Calculated properties

formula	space group	system	functional	remark	result
Bi1 Na2 Se1 Te3 Y1	Pm, monoclinic	+1% biaxial strain in the (010) plane	DFT-r2SCAN	-	unit cell dimension a 7.725 Å; unit-cell edge length b 4.343 Å; c-axis lattice parameter 7.915 Å; calculated density 5.323 g/cc; average nearest-neighbor distance 3.037 Å; shortest bond length from Bi to its first coordination sphere 3.029 Å
B3 Ga1 N2 P2	Imm2, orthorhombic	-	PBEsol+D3(BJ)	doubtful: it includes the strain energy of another functional's geometry	heat of formation -0.08 eV/atom
Ga1 S1 Sb1 Se2	R3m, rhombohedral	-	DFT-r2SCAN	doubtful	average ε∞ 9.614; orientationally averaged refractive index in the long-wavelength limit 3.101
Pt2 S2 Se1 Te1	P3m1, trigonal	-	DFT (LDA)	doubtful: it relaxed to a cell whose proportions differ from the given one's by over 8%	mean atomic volume 19.1 Å³ per atom
Ag1 La1 Pt1	P4/nmm, tetragonal	-	DFT-HSE06	doubtful: it includes the strain energy of another functional's geometry	heat of formation -0.87 eV/atom
As1 Rh1 Te1	P213, cubic	-	PET-OMAD-S (machine-learned potential)	-	bulk modulus 123 GPa
aluminium niobate	I-4m2, tetragonal	started as I-4m2	DFT-PBEsol	without LO-TO splitting	top zone-centre optical mode 695 1/cm
Mo5 Ta1 W2	I4/mmm, tetragonal	-	r2SCAN+SOC	-	mean atomic volume 15.9 Å³ per atom
Cu1 Ta5	Cmmm, orthorhombic	-	DFT-PBEsol	-	mean atomic volume 16.7 Å³ per atom
Be3ZnSe3Te	Pm	-	HISS	-	calculated direct band gap 3.162 eV; directional harmonic mean hole mass ⟨1/mh*⟩⁻¹ 0.348 m0
Al3 P1 Sb2	I-4m2, tetragonal	-1% biaxial strain in the (110) plane	vdW-DF-C09	-	strain energy Es 1.508 meV atom⁻¹; mean in-plane stress (negative in compression) -0.939 GPa
wurtzite magnesium telluride	-	-1.5% biaxial strain in the (0001) plane	DFT (LDA)	-	strain energy Es 2.985 meV atom⁻¹; mean in-plane stress (negative in compression) -0.978 GPa
LaCu3	R-3m	-	DFT-HSE06	-	density of states within about 0.2 eV of the Fermi energy 0.502 states/eV per atom; Fermi velocity averaged over the Fermi surface 5.116 10⁵ m/s
Cl2 H1 K1	I4/mcm, tetragonal	-	DFT-r2SCAN	-	unit cell dimension a 6.919 Å; c-axis lattice parameter 7.838 Å; calculated density 1.965 g/cc; average nearest-neighbor distance 1.981 Å; average distance d_avg from K to the 8 nearest atoms 3.258 Å
Ca1 La2 Zn1	P4/mmm, tetragonal	+1.6% biaxial strain in the (100) plane	MS-PBEl	-	mean atomic volume 34.6 Å³ per atom
Al1 Co1 Si1	P21/m, monoclinic	at 3 GPa	DFT-HSE06	-	mean atomic volume 13.0 Å³ per atom